First-principles data

Formula  Space group  System  Theory  Remark  ΔE_sub [eV]
CoNi7Ge4  Pm, monoclinic  copper on the nickel site (Cu_Ni) (site 2 of 7), sublattice concentration 1/14  BEEF-vdW  doubtful: it includes the strain energy of another functional's geometry  0.7
V3Ni  Pm-3n, cubic  lead on the vanadium site (Pb_V), sublattice concentration 1/24  HSE06  -  1.7
Fr2AgInCl6  Fm-3m, cubic  oxygen on the chlorine site (O_Cl), sublattice concentration 1/24  r²SCAN+D3(BJ)-ATM  -  2.6
ordered Cd0.375Hg0.625Se  Pm, monoclinic  bismuth on the cadmium site (Bi_Cd) (site 1 of 3), sublattice concentration 1/6  r²SCAN+D4  -  1.9